Within r2SCAN+rVV10, InAlN2 (Pna21, no. 33) is found to have a bulk modulus of 177 GPa.